First-principles data

- SiO2 on Si(001), Si atom (bonded to 1 S at 2.05 Å and 3 Si at 2.30 to 2.41 Å; bonded to the added S; 0.7 Å into the Si from the interface) at a Si dangling bond (backed by three Si, a model of the Pb1 centre) with added S (charge -1; at the interface) in a stack: r2SCAN ΔSCF on HSE06 geometries (remark: atoms' shifts narrowly missed their lab check; one small model of the interface; the frozen core made Si's shifts 12% too large in test molecules) Si 2p CLS vs. the average BE inside defect-free Si -0.43 eV
- sinoite (Si2N2O), Ag_i, at the lowest point of the migration energy curve: PBEsol (remark: not checked against measurements) lowest principal value of the elastic dipole tensor for q = +1, E_F = E_VBM (positive = expansive) -1.9 eV, P_2 (principal elastic dipole components ordered P_1 ≤ P_2 ≤ P_3, positive = expansive), q = +1, E_F = E_VBM -0.6 eV, largest eigenvalue of the defect force-dipole tensor at charge +1, with the Fermi level at the valence band edge (positive when the defect expands the lattice) 0.1 eV
- monoclinic ZrO2 (P21/c), Cl on O's site next to La on Zr's site, charge -1, spin 1/2, on the O site with 3 Zr at a mean 2.09 Å, about C1 symmetry, nucleus: Zr with 7 O at 2.06 to 2.30 Å, 3.09 Å from the atom with the most spin: HSE06 (remark: not checked against measurements) ⁹¹Zr quadrupole coupling constant C_Q 12.4 MHz, quadrupolar asymmetry parameter η_Q 0.81
- homogeneous gas-phase protolytic reaction between TaBr5 and CH3SH producing Ta(CH3S)Br4 and HBr: CCSD(T)//ωB97X-D3(BJ) (remark: the same calculation in ωB97M-V missed its lab check on transition metals' reaction enthalpies) reaction enthalpy ΔH_r (298 K) 11.8 kJ mol⁻¹
- F-43m InSb containing 9.0×10²⁰ cm⁻³ of S_Sb defects (6.25% of Sb sites), neutral dopant repeated periodically, cell clamped at the dopant-free r2SCAN+rVV10 lattice, SO coupling ignored: LAK on r2SCAN geometries (remark: not checked against measurements) rigid-band E_F − E_CBM of the pure host at equal electron concentration 0.999 eV, rigid-band density of states at the Fermi level of the undoped host at the same electron concentration 4.1e+21 per eV per cm³
- the reaction NiCp(NO)* → Ni(cyclo[CCHCHCHCH])(NO)* + H* on Si-terminated NiSi2(111) precovered with 5.2 I per nm², 1.15 nm² cell: RPBE//rev-vdW-DF2 saddle-point energy with respect to the gaseous reactant 2.57 eV
- gaseous Rh(NH2)3F3: r2SCAN-D4//ωB97X-D3(BJ) (remark: spin-contaminated) energy of the quartet relative to the doublet 14.7 kJ/mol
- AlN, B_Al–Sc_Al, charge +1, spin 1/2, about Cs symmetry, nucleus: B with 3 N at 1.48 to 1.53 Å, part of the defect, 2.77 Å from the atom with the most spin: r2SCAN on HSE06 geometries boron-11 quadrupole coupling constant (QCC) 3.61 MHz, Voronoi spin population of the atom -0.002 electrons
- α-cristobalite SiO2(101) slab with single (Q3) silanols at a coverage of 4.9 nm⁻², Si atom (in C3H9ClSbSeSi; bonded to 3 C and Se) of the adsorbed product of the step O-SbCl2* + Se(SiMe3)2 → O-SbCl(Se(SiMe3))* + SiMe3Cl (earlier: SbCl3 binds at O-H and loses Cl as HCl), 0.61 nm⁻² coverage: r2SCAN ΔSCF on r2SCAN+rVV10 geometries (remark: its lab check passed, but had no case like this; the product may have lower forms; less sure, as electrons probably drifted into a level that the hole pulls down) Si 2p3/2 binding energy (referenced to the vacuum level of the adsorbate-free surface, calibrated to one measured line) 105.91 eV, Si 2p3/2 core-level shift with respect to the substrate line -2.73 eV, final-state component of the Si 2p3/2 CLS (referenced to the substrate line) -0.82 eV
- aqueous oxidation of the Si-H bond of SiH-H on an edge of a ten-atom cage cut from silicon and capped with H, as on a (100) face (a cluster model of silicon) by H2O2 with F⁻, 3 extra waters included explicitly, relative to the preassociated etchant at 1 M, multistep oxidation path: ωB97M-V/SMD//B3LYP-D4 (remark: this method missed its lab check) ΔG of the reactant complex vs. separated reactants (25 °C) 24.8 kJ mol⁻¹, Gibbs energy change at 25 °C on going from the separated reactants to transition state 1 (Si-O formation accompanied by 2 H transfers) 74.0 kJ mol⁻¹, ΔG(INT) vs. separated reactants (adduct, 25 °C) 70.5 kJ mol⁻¹, Gibbs free energy of TS2 (H–O formation, Si–H and O–O cleavage, H transfer) relative to the separated reactants at 25 °C 126.6 kJ mol⁻¹, ΔG of the product complex vs. separated reactants (25 °C) -404.1 kJ mol⁻¹
- MgZnSe2 (P-4m2, No. 115), Ge_Zn, chemically ordered alloy: r2SCAN+rVV10 with HSE06 band edges (remark: the host's gap may be too narrow) trap level E_t − E_v (+1/+2) 1.10 eV, trap depth E_c − E_t (+1/+2) 1.84 eV, trap level E_t − E_v (0/+1) 1.43 eV, trap depth E_c − E_t (0/+1) 1.52 eV
- amorphous In-Ga oxide (In:Ga = 1:5), Ga atom (bonded to 4 O and 1 H; to 4 O without the defect; 2.11 Å from the defect) at an O vacancy holding one H (charge -1; as H on metal; the missing O was bonded to 1 In and 2 Ga; nearest metals Ga at 1.3 Å, Ga at 1.8 Å, In at 2.4 Å, Ga at 3.1 Å and Ga at 3.6 Å): LAK on r2SCAN geometries (remark: such values missed their lab check; a learned potential made the glass; the structure isn't a minimum in HSE06; it may ionize in a larger cell; metals trap two of the electrons, and in HSE06 such forms are almost never as stable as charge +1) ⁷¹Ga quadrupolar coupling constant C_Q -17.4 MHz
- HF2⁻-mediated Ta–O bond scission in the Ta2O5 model cluster TaO(OH)2-OTaO(OH)2 in water, no additional explicit H2O molecules, 1 mol/L etchant, path in which the incoming group first binds to the metal: LC-ωPBE-D3(BJ)/SMD//B3LYP-D4 (remark: this method missed its lab check; includes the metal's uptake of water; the metal may hold too few waters; with so few waters the separated reactants lie too high, so the etchant seems too reactive; forms with a further bridge, which can be much lower, were left out) ΔG of the reactant complex vs. separated reactants (25 °C) 4.8 kJ mol⁻¹, relative Gibbs energy of TS1 (Ta-F bond forming and H transfer, 25 °C, separated reactants taken as zero) 16.1 kJ mol⁻¹, free energy of intermediate 1 (bond not yet cleaved, new ligand other than water bound to the metal) at 25 °C with respect to the separated reactants -46.5 kJ mol⁻¹, relative Gibbs energy ΔG of INT2 (bond uncleaved, incoming non-water group bound to the metal, 25 °C, separated reactants as zero) -105.8 kJ mol⁻¹, ΔG of the product complex vs. separated reactants (25 °C) -57.0 kJ mol⁻¹
- h-BN (P63/mmc), Be on B's site next to a vacancy of N, at the measured lattice, charge +1, spin 1/2, about Cs symmetry, nucleus: N with 3 B at 1.38 to 1.48 Å, 1.38 Å from the atom with the most spin, mean of 2 alike, the higher in isotropic coupling's size of 2 such: PBEsol on HSE06 geometries (remark: this charge is never the stable one) a_iso(¹⁴N) 5.63 MHz, nitrogen-14 anisotropic hyperfine parameter (A∥ − a)/2 2.22 MHz, Voronoi spin population of the atom 0.027 electrons
- bilayer of GaSe-type GaInSe2 (Se-Ga-In-Se from the bottom) on SnSe2 midway between AbC AccA and AbC BaaB stacking, anion positions in capital letters, lowest plane first, strained to remove the lattice mismatch: HSE06-D3(BJ) on r2SCAN+rVV10 geometries (remark: not checked against measurements; sensitive to the layer spacing, which this method didn't relax) energy relative to AbC AccA stacking 26.99 meV per unit cell
- hydroxylated monoclinic HfO2(-111), with 2.3 terminal OH and 2.3 bridging OH per nm², band of the O-H stretch of weakly hydrogen-bonded OH bonded to Al and Hf (one mode per cell) at the reacting site after the step O-H* + AlEt3 → O-AlEt2* + C2H6, 1.3 nm² cell: r2SCAN+rVV10 (remark: such values missed their lab check in r2SCAN+rVV10; the product may have lower forms; rough for a hydrogen-bonded group) Morse-corrected vibrational frequency 3522 cm^-1
- NbB2 (P6/mmm, No. 191), Ga_Nb: optB86b-vdW on r2SCAN geometries (remark: not checked against measurements) solution energy of Ga relative to bulk Ga and bulk Nb 4.30 eV
- Ge4SeS3 (P-1, No. 2), In_Ge, atomically ordered alloy, substitution at the 2i Wyckoff site, 3 neighbouring S atoms, average site–S distance 2.44 Å: r2SCAN+rVV10 with HSE06 band edges (remark: a further charge may be stable; this method missed its lab check) maximum stable charge state 0.00 e, lowest thermodynamically stable charge state -1 e
- clean Cu(111), Cl atom (in Cl4W; bonded to W, and to Cu of the surface; one of 3 alike) of the adsorbed product of the step WCl5 → WCl4* + Cl*, 1.14 nm⁻² coverage: RPBE ΔSCF on r2SCAN+rVV10 geometries (remark: not checked against measurements; may be in another magnetic state; the product may have lower forms) Cl 2p3/2 BE shift (after adding the work function of the surface without adsorbates, reference: Cl attached to H in HCl vapor) -4.40 eV
- hydroxylated hexagonal (wurtzite) ZnO(10-10) with terminal OH at 3.0, bridging OH at 3.0 and H2O at 3.0 per nm², Cl atom (in Cl5Si2; bonded to Si; one of 5 alike) of the adsorbed product of the step O-H* + Si2Cl6 → O-Si(SiCl3)Cl2* + HCl (SiCl3 = trichlorosilyl), 0.75 nm⁻² coverage: HSE06 ΔSCF on r2SCAN+rVV10 geometries (remark: not checked against measurements; the product may have lower forms) Cl 2p3/2 core-electron binding energy shift (ΔCEBE) relative to Cl bound to Si in an isolated Si2Cl6 molecule -1.41 eV
- gaseous Mo(CH3)Cp2Cl: ωB97X-D3(BJ) electric dipole moment 5.47 D
- free-standing single layer of 1T-ZrS2 with one adsorbed palladium atom: rev-vdW-DF2 (remark: not checked against measurements) binding energy of the free neutral atom to the sheet (positive if bound) 3.67 eV
- first transition state in the aqueous cleavage of the Si-H bond of SiH(CH3)2-H (a cluster model of hydrogen-rich SiC or SiCO) by OH⁻, 3 further explicit waters, etchant at 1 mol/L, associative path; at this point: Si-O forms: B3LYP-D4/C-PCM silicon–hydrogen separation along the bond to the leaving group 1.493 Å, modulus of the imaginary frequency ω_i 121 cm^-1, forming Si–O bond distance 2.258 Å, angle between the incoming and leaving groups at the reaction center 79 deg
- GaAs, Cr_i, +1 charge state with 5 unpaired e⁻, excluding scattering by free carriers: HSE06 (partly with r2SCAN force constants) + T-matrix and Boltzmann transport (remark: the same calculation in r2SCAN missed its lab check on dopants that give free carriers; the defect's scattering is probably a little low; leaves out scattering by the defect's spin or reorientation) critical defect concentration for a 10% drop in κ_L at 300 K 1.3e+19 cm⁻³, critical defect concentration for a 50% drop in κ_L at 300 K 2e+20 cm⁻³
- diamond(100)-(2×1), with one H on each dimer atom, etch step (*C)2(*CH)CH + CF3(g) → (*C)2(*CH)C• + CHF3(g) (CF3• taking H), 1.01 nm² surface cell: RPBE//r2SCAN+rVV10 (remark: r2SCAN+rVV10 missed its lab check on barriers; semilocal DFT tends to lower or remove radicals' barriers) E(TS) − E(adsorbed reactants) 0.36 eV, transition-state energy minus the sum of the isolated reactant energies 0.45 eV, backward barrier from the surface-bound products 0.53 eV, max(E_later − E_earlier) over all pairs of states on the reaction pathway, desorption included 0.45 eV
- bixbyite In2O3 (Ia-3), vacancy of In next to interstitial F, on the In site with 6 O neighbours at a mean 2.19 Å, net spin 2 μB at charge 0 and 1 μB at charge -1: r2SCAN (remark: the same atoms are lower as another defect; one charge is never the lowest (negative U); such energies were too low in their lab check) E_abs for electron photoemission to the conduction band from q = -1 (vertical) 1.24 eV
- bare bixbyite Y2O3(111), ligand transfer O* + NbCl5 → O-NbCl4* + Cl*, which hands Cl to a top Y atom (originally bonded to 5 O), 1.94 nm² cell: transition-state theory on r2SCAN+rVV10 (remark: not checked against measurements; a higher saddle may lie on the way; the ligand ends on another atom) log10 k_ads→TS (s⁻¹) at 150 °C, adsorbed state as reactant -6.7, log10 k_ads→TS (s⁻¹) at 250 °C, adsorbed state as reactant -3.0, log10 k_ads→TS (s⁻¹) at 350 °C, adsorbed state as reactant -0.5
- VN (Fm-3m, No. 225), under (111)[11-2] shear, all other stress components relaxed: PBEsol (remark: in r2SCAN the structure is unstable, or nearly so, even before it's strained) shear stress (true) at 42% applied shear strain 51.2 GPa, shear stress (true) at 45.5% applied shear strain 52.6 GPa, shear stress (true) at 49% applied shear strain 53.1 GPa, shear stress (true) at 52.5% applied shear strain 52.9 GPa, shear stress (true) at 56% applied shear strain 52.0 GPa, shear stress (true) at 59.5% applied shear strain 50.0 GPa
- 3C-SiC, Au_Si, 3C polytype, charge 0, spin 3/2, about Td symmetry, nucleus: Si with 4 C at 1.88 to 1.89 Å, 5.34 Å from the atom with the most spin, mean of 12 alike: HSE06 (remark: the isotropic part lacks core polarization) isotropic part of the ²⁹Si hyperfine tensor 0.67 MHz, axial component b of the ²⁹Si hyperfine tensor (A∥ = a + 2b) -0.12 MHz
- amorphous Ga-Zn mixed oxide with a molar Ga-to-Zn ratio of 1:2, O atom (neighbours Zn at 1.88 Å (which has 4 O), Zn at 1.89 Å (3 O), Zn at 1.91 Å (4 O); 3.21 Å from the defect) at an O vacancy (charge 0; the missing O was bonded to 1 Ga and 3 Zn; nearest metals Zn at 1.6 Å, Zn at 1.7 Å, Ga at 1.8 Å, Zn at 2.3 Å and Zn at 3.5 Å): r2SCAN (remark: not checked against measurements; a learned potential made the glass; with the core hole its sign may differ) initial-state O 1s binding energy relative to the average for oxygen in the defect-free film -0.56 eV, initial-state contribution to the O 1s binding energy shift, referenced to the same atom with no defect present -0.30 eV
- reaction RuF5* → RuF4* + F* on Ru/Si-terminated CsCl-type RuSi(110) with 7.2 CH3 per nm² preadsorbed, surface cell area 0.97 nm²: optB88-vdW//rev-vdW-DF2 (remark: the same calculation in rev-vdW-DF2 missed its lab check on clean surfaces' barriers; the saddle has no imaginary mode on a rigid slab; the surface itself rearranges; the layer rearranges into a higher form than its reference, and a lower one may exist; the saddle is mainly another motion than the bond's breaking) saddle-point energy with respect to the gaseous reactant -2.44 eV, change in transition-state energy from the clean surface, with both energies relative to the gas 1.34 eV
- (Sr, Hf)-codoped w-GaN with Sr on 8.33% and Hf on 8.33% of cation sites, zero pressure, single Ga40Sr4Hf4N48 SQS realization, uniform (no nucleation or domain walls) switching through the layered hexagonal structure: r2SCAN+rVV10 (remark: not checked against measurements) polarisation switching barrier 384.1 meV per formula unit, relative energy of the reversed state (initial state = 0, dopants not redistributed) 20.5 meV per formula unit, half the switched polarization along c 123.3 μC/cm²